Computed values

With DFT (r2SCAN), we obtain for Ru migration by the vacancy mechanism in W in Pm-3n (on W's site, paired with a vacancy of W) (remark: not checked against measurements) a 3D migration barrier of 3.24 eV, a highest saddle-point energy for solute jumps, relative to the most stable solute–vacancy pair of 3.20 eV and a vacancy–solute binding energy, positive for attraction of 0.22 eV.
With optB86b-vdW on r²SCAN geometries, we obtain for Ge migration by the vacancy mechanism in CuAl2 in I4/mcm (on Al's site, paired with a vacancy of Al) (remark: not checked against measurements; activation energies built on it missed their lab check) an E$_m$ along [001] of 0.61 eV, an upper limit of the migration energy within the (110) plane of 0.68 eV, an upper bound on the 3D migration barrier of 0.95 eV and a highest saddle-point energy for solute jumps, relative to the most stable solute–vacancy pair of 0.61 eV.
With RPBE on r²SCAN geometries, we obtain for manganese diffusing by the vacancy mechanism in TaC in Fm-3m, no. 225 (replacing carbon, with a carbon-site vacancy as its partner) (remark: not checked against measurements; activation energies built on it missed their lab check) a 3D migration barrier of 1.87 eV and a highest saddle-point energy for solute jumps, relative to the most stable solute–vacancy pair of 0.87 eV.
With RPBE, we obtain for Si on Hf's site paired with one Hf vacancy in Hf2Si in I4/mcm (remark: the same calculation in r2SCAN missed its lab check on diffusion in compounds; a lower path may exist) a migration barrier in the basal plane of 2.47 eV and an E$_a$ for diffusion in the a–b plane, formation energy included, stoichiometric material at 300 °C of 7.83 eV.
With RPBE, we obtain for diffusion of the Ni self-interstitial along the (101) twin boundary in MnP-type NiSi (remark: not checked against measurements; a path might leave an antisite behind) an activation energy for migration along [-101] of 1.74 eV, a lowest-direction migration energy relative to bulk of -1.68 eV and a migration barrier in the easiest direction minus the bulk's, plus the segregation energy of -3.06 eV.
Calculations on a vacant La site at the Si-terminated (001) facet of LaSi$_2$ (structure type ThSi$_2$) (most stable termination, unreconstructed) with RPBE (remark: the same calculation in r2SCAN missed its lab check on pure metals' adatoms; its lowest form is 2 × Si vacancy plus Si on La's site plus Si adatom; a lower path may exist; this ideal face wouldn't be stable in equilibrium) yield a diffusion barrier along the faster of two orthogonal surface directions of 3.13 eV, a saddle-point energy relative to the unreconstructed defect (along the faster of two perpendicular surface axes) of 0.57 eV, an E$_{mig}$ along the slower of two orthogonal surface directions of 3.24 eV, a migration barrier counted from the lowest metastable state on its path (along the slower of two perpendicular surface axes) of 3.19 eV and a saddle-point energy relative to the unreconstructed defect (along the slower of two perpendicular surface axes) of 0.68 eV.
With DFT (PBEsol), we obtain for carbon hopping between interstitial positions in m-ZrO$_2$ (path: the lowest for long-range travel within one plane, charge -2) (remark: not checked against measurements) an E$_{mig}$ of 1.91 eV, an activation volume for migration (positive when the barrier increases with pressure) of -3.1 Å3, a biaxial strain sensitivity of the activation energy for migration, (001) plane, tension positive of -138 meV/% and a strain derivative of the migration barrier for uniaxial stress along [100] (tensile strain positive) of -25 meV/%.
Calculations on hafnium hopping between interstitial positions in Si (path: the lowest for long-range travel, charge 0) with DFT (r2SCAN) (remark: a change of spin could lower the barrier) yield an E$_{mig}$ of 2.26 eV.
Calculations on fluorine hopping between interstitial positions in B1 TiC (path: the lowest for long-range travel) with DFT (r2SCAN) (remark: not checked against measurements) yield an E$_{mig}$ of 4.73 eV.
Calculations on tungsten diffusing by the vacancy mechanism in TaN in P-6m2, no. 187 (replacing tantalum, with a tantalum-site vacancy as its partner) with PBEsol on r²SCAN geometries (remark: not checked against measurements; activation energies built on it missed their lab check) yield an E$_m$ along [001] of 3.87 eV, an upper bound on the 3D migration barrier of 4.19 eV and a highest saddle-point energy for solute jumps, relative to the most stable solute–vacancy pair of 1.95 eV.
With DFT (r2SCAN), we obtain for diffusion of the interstitial O in bulk CsCl-type IrAl (remark: not checked against measurements) an E$_{mig}$ of 0.26 eV.
Calculations on V_Li–V_Al complex in LiAl in Fd-3m, no. 227 with RPBE (remark: the same calculation in r2SCAN missed its lab check on diffusion in compounds; its lowest form is 2 × Li vacancy plus Li on Al's site; a lower path may exist) yield an E$_{mig}$ of 1.08 eV, a migration barrier relative to the lowest metastable state along the path of 0.86 eV and an energy of the migration saddle point above the unreconstructed defect configuration of 0.71 eV.